| formula | symmetry | case | functional | remark | result |
|---|---|---|---|---|---|
| Si$_2$N$_2$O (disilicon dinitride oxide) | - | recoil event initiated on the silicon sublattice, sinoite, axes c < b < a, struck atom with 3 N and 1 O bonds, 200-atom supercell at 0 K, kick about 3° off the outward extension of one bond, away from its neighbour, 68° from aiming at a bonded neighbour, 81° from the c axis, straight-line impact parameter 1.6 Å relative to the N atom 0.7 Å ahead, single MD run after a 42.8 eV kick | RPBE on r2SCAN geometries | not checked against measurements | stored defect energy after relaxation 19.40 eV |
| hexagonal Co (cobalt) | P6$_3$/mmc | stretched along [2-1-13], otherwise unconstrained | DFT-PBEsol | past the first instability in PBEsol | d(Co–Co) (most elongated Co–Co bond, tensile strain ε = 8.8%) 2.648 Å; d(Co–Co) (most elongated Co–Co bond, tensile strain ε = 10%) 2.682 Å; d(Co–Co) (most elongated Co–Co bond, tensile strain ε = 10.6%) 2.701 Å; d(Co–Co) (most elongated Co–Co bond, tensile strain ε = 11.2%) 2.720 Å; d(Co–Co) (most elongated Co–Co bond, tensile strain ε = 11.9%) 2.740 Å; d(Co–Co) (most elongated Co–Co bond, tensile strain ε = 12.5%) 2.763 Å |
| HfO$_2$(001) (monoclinic, clean surface) | - | surface Hf atom (bonded to 6 O; 0.8 Å below the adsorbate-free surface's top heavy atom) beside intact adsorbed CO, surface coverage 0.95 nm⁻² | HSE06 ΔSCF on r2SCAN+rVV10 geometries | its lab check passed, but had no case like this; the surface is metastable, as it has a lower form; its calibration, in a metal, may not carry over; a bond of the surface opens; less sure for a transition metal in a compound | BE(Hf 4f7/2) relative to E$_{vac}$ of the surface prior to adsorption (single-line experimental calibration) 22.29 eV |
| O vacancy close to the interface between Al$_2$O$_3$ and 4H-SiC(0001) | - | 5.4 Å into the amorphous Al2O3 from interface 1, the Si face, (0001), of 4H-SiC against Al2O3, total charge +1, reaction: H in the O vacancy → the vacancy + H on a nearby anion | HISS + transition-state theory with a kT/h prefactor | one path at one site in one model; the products have a lower arrangement; not checked against measurements | log10 of the backward rate constant in s⁻¹, including ZPE correction, at 125 °C -4.0; log10 of the backward rate constant in s⁻¹, including ZPE correction, at 400 °C 3.2 |
| amorphous Al2O3 on amorphous InGa3Zn2O8 | - | added S atom (bonded to 3 O at 1.50 to 1.60 Å; 0.3 Å into the amorphous InGa3Zn2O8 from the interface) at an O vacancy with added S (charge +6; 0.3 Å into the amorphous InGa3Zn2O8 from the interface) in a stack | DFT-HSE06 | one small model of the interface; includes a wider rearrangement of the stack; an unsure alignment; atoms move off their sites; the passivant doesn't stay bonded at the defect | ground-state IAO charge of S 1.70 e |
| amorphous In-Zn oxide (In:Zn = 2:1) | - | nearest metal to an H on metal at interstitial H (charge -1) | r2SCAN ΔSCF | not checked against measurements; a learned potential made the glass; without the cell's charged background, about 0.2 eV higher per unit of positive charge; some sites may ionize in a larger cell; some sites include a lasting rearrangement of the glass; most sites probably have a lower form | Zn 2p XPS binding-energy shift from the element's average in the defect-free film (mean over 16 Zn-occupied sites) 0.06 eV; lowest shift in Zn 2p core-electron binding energy (ΔCEBE) among 16 zinc sites, measured from the zinc mean in the defect-free film -0.39 eV; E$_b$(Zn 2p, highest of 16 Zn sites) − E$_b$(Zn 2p, defect-free film mean) 0.45 eV; mean core-level binding-energy shift ΔE$_B$ of Zn 2p (11 sites bonded to 3 O and 1 H, zero at the Zn average of the defect-free film) 0.11 eV; mean core-level binding-energy shift ΔE$_B$ of Zn 2p (4 sites bonded to 4 O and 1 H, zero at the Zn average of the defect-free film) -0.01 eV |
| amorphous In-Zn-O with In:Zn = 1:5 | - | O atom (neighbours Zn at 1.93 Å (which has 4 O), Zn at 1.95 Å (4 O), Zn at 1.99 Å (4 O), Zn at 2.04 Å (3 O); 2.34 Å from the defect) at an O vacancy holding one H (charge -1; as H on metal; the missing O was bonded to 1 In and 3 Zn; nearest metals Zn at 1.6 Å, Zn at 1.9 Å, In at 2.1 Å, Zn at 2.5 Å and Zn at 3.1 Å) | LAK on r2SCAN geometries | such values missed their lab check; a learned potential made the glass; it may ionize in a larger cell; metals trap two of the electrons, and in HSE06 such forms are almost never as stable as charge +1 | C_Q(¹⁷O) -1.25 MHz; η$_Q$ 0.56 |
| short-circuited TiN(111)/Pca2_1-Hf$_{0.5}$Zr$_{0.5}$O$_2$(001)/TiN(111) heterostructure with each electrode terminated by its N plane | - | 8 cation planes thick, ordered alloy, rock-salt TiN strained to fit the film, abrupt single-domain model, polarization counted from cubic fluorite, with 1/2 O added for each outermost cation at its top interface | PBEsol on r2SCAN+rVV10 geometries | not checked against measurements; an electrode reconstructed | ΔΦ$_{Bn}$ (mean of top and bottom interfaces, up minus down polarization) -1.22 eV; areal energy difference ΔE/A (polarised up minus polarised down) 0.93 J m-2 |